First-principles data

Within r²SCAN, Mn2CoGa (Imm2) is found to have a single-axis rms displacement u_rms (Mn, 0 K) of 0.041 Å, a single-axis rms displacement u_rms (Co, 0 K) of 0.041 Å and a single-axis rms displacement u_rms (Ga, 0 K) of 0.041 Å.

AgAlGeTe4 (I-4) was studied in r²SCAN+rVV10, where its single-axis rms displacement u_rms (Ag, 0 K) equals 0.050 Å, its single-axis rms displacement u_rms (Al, 0 K) equals 0.056 Å, its single-axis rms displacement u_rms (Ge, 0 K) equals 0.044 Å and its single-axis rms displacement u_rms (Te, 0 K) equals 0.042 Å.

Within r²SCAN, hexagonal Dy(OH)3 (P6_3/m) is found to have a single-axis rms displacement u_rms (Dy, 0 K) of 0.032 Å, a single-axis rms displacement u_rms (O, 0 K) of 0.061 Å and a single-axis rms displacement u_rms (H, 0 K) of 0.152 Å.

Within r²SCAN, BaPtGeO6 (P312) is found to have a single-axis rms displacement u_rms (Ba, 0 K) of 0.040 Å, a single-axis rms displacement u_rms (Pt, 0 K) of 0.028 Å, a single-axis rms displacement u_rms (Ge, 0 K) of 0.037 Å and a single-axis rms displacement u_rms (O, 0 K) of 0.057 Å.

Within r²SCAN, Gd3ONSe2 (C2/m) is found to have a single-axis rms displacement u_rms (Gd, 0 K) of 0.032 Å, a single-axis rms displacement u_rms (O, 0 K) of 0.055 Å, a single-axis rms displacement u_rms (N, 0 K) of 0.055 Å and a single-axis rms displacement u_rms (Se, 0 K) of 0.043 Å.

Within r²SCAN, CsCl-type VMn is found to have a single-axis rms displacement u_rms (V, 0 K) of 0.039 Å and a single-axis rms displacement u_rms (Mn, 0 K) of 0.040 Å.

YPtGa (Pnma) was studied in r²SCAN, where its single-axis rms displacement u_rms (Y, 0 K) equals 0.040 Å, its single-axis rms displacement u_rms (Pt, 0 K) equals 0.033 Å and its single-axis rms displacement u_rms (Ga, 0 K) equals 0.043 Å.

Heusler ScAu2Al was studied in r²SCAN, where its single-axis rms displacement u_rms (Sc, 0 K) equals 0.048 Å, its single-axis rms displacement u_rms (Au, 0 K) equals 0.045 Å and its single-axis rms displacement u_rms (Al, 0 K) equals 0.058 Å.

Within r²SCAN, La5Ta2O12 (C2/m) is found to have a single-axis rms displacement u_rms (La, 0 K) of 0.032 Å, a single-axis rms displacement u_rms (Ta, 0 K) of 0.028 Å and a single-axis rms displacement u_rms (O, 0 K) of 0.057 Å.

Within r²SCAN+rVV10, defect chalcopyrite HgGa2Te4 is found to have a single-axis rms displacement u_rms (Hg, 0 K) of 0.043 Å, a single-axis rms displacement u_rms (Ga, 0 K) of 0.047 Å and a single-axis rms displacement u_rms (Te, 0 K) of 0.041 Å.

Ba2ZnIrO6 (Fm-3m) was studied in r²SCAN, where its single-axis rms displacement u_rms (Ba, 0 K) equals 0.035 Å, its single-axis rms displacement u_rms (Zn, 0 K) equals 0.042 Å, its single-axis rms displacement u_rms (Ir, 0 K) equals 0.025 Å and its single-axis rms displacement u_rms (O, 0 K) equals 0.059 Å.

Within r²SCAN, NaMgH3 (Pnma) is found to have a single-axis rms displacement u_rms (Na, 0 K) of 0.075 Å, a single-axis rms displacement u_rms (Mg, 0 K) of 0.058 Å and a single-axis rms displacement u_rms (H, 0 K) of 0.149 Å.

Within r²SCAN+rVV10, SrAl2Se4 (Cccm) is found to have a single-axis rms displacement u_rms (Sr, 0 K) of 0.048 Å, a single-axis rms displacement u_rms (Al, 0 K) of 0.052 Å and a single-axis rms displacement u_rms (Se, 0 K) of 0.045 Å.

PtAs2 (Pa-3) was studied in r²SCAN, where its single-axis rms displacement u_rms (Pt, 0 K) equals 0.026 Å and its single-axis rms displacement u_rms (As, 0 K) equals 0.034 Å.

Rb2(N3)I (P4/mbm) was studied in r²SCAN+rVV10, where its single-axis rms displacement u_rms (Rb, 0 K) equals 0.055 Å, its single-axis rms displacement u_rms (N, 0 K) equals 0.075 Å and its single-axis rms displacement u_rms (I, 0 K) equals 0.049 Å.

Within r²SCAN, MgGeTeO6 (P-31c) is found to have a single-axis rms displacement u_rms (Mg, 0 K) of 0.053 Å, a single-axis rms displacement u_rms (Ge, 0 K) of 0.033 Å, a single-axis rms displacement u_rms (Te, 0 K) of 0.028 Å and a single-axis rms displacement u_rms (O, 0 K) of 0.051 Å.

Within r²SCAN, 2H Cu3Al martensite is found to have a single-axis rms displacement u_rms (Cu, 0 K) of 0.042 Å and a single-axis rms displacement u_rms (Al, 0 K) of 0.050 Å.

Rb2SiF6 (Fm-3m) was studied in r²SCAN, where its single-axis rms displacement u_rms (Rb, 0 K) equals 0.053 Å, its single-axis rms displacement u_rms (Si, 0 K) equals 0.050 Å and its single-axis rms displacement u_rms (F, 0 K) equals 0.070 Å.

Sr4PBr5 (C2/m) was studied in r²SCAN+rVV10, where its single-axis rms displacement u_rms (Sr, 0 K) equals 0.047 Å, its single-axis rms displacement u_rms (P, 0 K) equals 0.053 Å and its single-axis rms displacement u_rms (Br, 0 K) equals 0.055 Å.

Within r²SCAN+U, FeCrTeO6 (P4_2nm) is found to have a single-axis rms displacement u_rms (Fe, 0 K) of 0.038 Å, a single-axis rms displacement u_rms (Cr, 0 K) of 0.035 Å, a single-axis rms displacement u_rms (Te, 0 K) of 0.027 Å and a single-axis rms displacement u_rms (O, 0 K) of 0.052 Å.

NiCoF4 (Cmmm) was studied in r²SCAN+U, where its single-axis rms displacement u_rms (Ni, 0 K) equals 0.040 Å, its single-axis rms displacement u_rms (Co, 0 K) equals 0.041 Å and its single-axis rms displacement u_rms (F, 0 K) equals 0.062 Å.

B1 LaS was studied in r²SCAN+rVV10, where its single-axis rms displacement u_rms (La, 0 K) equals 0.036 Å and its single-axis rms displacement u_rms (S, 0 K) equals 0.049 Å.

Within r²SCAN, WCoP2 (P6_3/mmc) is found to have a single-axis rms displacement u_rms (W, 0 K) of 0.026 Å, a single-axis rms displacement u_rms (Co, 0 K) of 0.039 Å and a single-axis rms displacement u_rms (P, 0 K) of 0.042 Å.

Within r²SCAN, YCuO3 (Pbcm) is found to have a single-axis rms displacement u_rms (Y, 0 K) of 0.035 Å, a single-axis rms displacement u_rms (Cu, 0 K) of 0.036 Å and a single-axis rms displacement u_rms (O, 0 K) of 0.054 Å.

Zr6O (P-31m) was studied in r²SCAN, where its single-axis rms displacement u_rms (Zr, 0 K) equals 0.037 Å and its single-axis rms displacement u_rms (O, 0 K) equals 0.054 Å.

Cu2FeSiS4 (I-42m) was studied in r²SCAN, where its single-axis rms displacement u_rms (Cu, 0 K) equals 0.052 Å, its single-axis rms displacement u_rms (Fe, 0 K) equals 0.048 Å, its single-axis rms displacement u_rms (Si, 0 K) equals 0.048 Å and its single-axis rms displacement u_rms (S, 0 K) equals 0.049 Å.

Within r²SCAN+rVV10, Ag3TaTe4 (P-43m) is found to have a single-axis rms displacement u_rms (Ag, 0 K) of 0.050 Å, a single-axis rms displacement u_rms (Ta, 0 K) of 0.034 Å and a single-axis rms displacement u_rms (Te, 0 K) of 0.043 Å.

K4CdAs2 (R-3m) was studied in r²SCAN+rVV10, where its single-axis rms displacement u_rms (K, 0 K) equals 0.071 Å, its single-axis rms displacement u_rms (Cd, 0 K) equals 0.049 Å and its single-axis rms displacement u_rms (As, 0 K) equals 0.053 Å.

Within r²SCAN+rVV10, BaCuScTe2Se (Cmcm) is found to have a single-axis rms displacement u_rms (Ba, 0 K) of 0.041 Å, a single-axis rms displacement u_rms (Cu, 0 K) of 0.054 Å, a single-axis rms displacement u_rms (Sc, 0 K) of 0.051 Å, a single-axis rms displacement u_rms (Te, 0 K) of 0.038 Å and a single-axis rms displacement u_rms (Se, 0 K) of 0.042 Å.

Within r²SCAN, InGa3O6 (P-1) is found to have a single-axis rms displacement u_rms (In, 0 K) of 0.033 Å, a single-axis rms displacement u_rms (Ga, 0 K) of 0.036 Å and a single-axis rms displacement u_rms (O, 0 K) of 0.053 Å.

BaSr2CaSb2O (I4mm) was studied in r²SCAN+rVV10, where its single-axis rms displacement u_rms (Ba, 0 K) equals 0.041 Å, its single-axis rms displacement u_rms (Sr, 0 K) equals 0.043 Å, its single-axis rms displacement u_rms (Ca, 0 K) equals 0.060 Å, its single-axis rms displacement u_rms (Sb, 0 K) equals 0.041 Å and its single-axis rms displacement u_rms (O, 0 K) equals 0.062 Å.

Mg4P6N12Te (I-43m) was studied in r²SCAN, where its single-axis rms displacement u_rms (Mg, 0 K) equals 0.052 Å, its single-axis rms displacement u_rms (P, 0 K) equals 0.037 Å, its single-axis rms displacement u_rms (N, 0 K) equals 0.051 Å and its single-axis rms displacement u_rms (Te, 0 K) equals 0.039 Å.